First-principles data

MgBeGe2P4 (No. 82) was studied in r²SCANh, where its volume equals 19.6 Å³/atom.